First-principles data

rev-vdW-DF2 predicts that trigonal CuGe$_{2}$SnO$_{5}$ (space group No. 156) (biaxial ε$_{∥}$ = +1%, (0001) plane) has a calculated band gap of 0.00 eV. GGA-PBEsol gives Ti2NbVN4 (space group Pmmm) (-3% biaxial strain in the (001) plane, other dimensions held) a calculated band gap of 0.00 eV. PW91 gives rhombohedral LaLuCO (space group No. 160) (+3% strain along [0001], no Poisson relaxation) a calculated band gap of 0.27 eV. WC gives tetragonal CsRbAg$_{2}$F$_{6}$ (space group No. 97) a calculated band gap of 0.00 eV.